DFT results

Formula, Symmetry, Theory, Volume [Å³ per atom]
CrCoCuCd, P4/nmm, DFT-PBEsol, 13
Ba2CdF6, I4/mmm, PET-MAD-S 1.6 (machine-learned potential), 17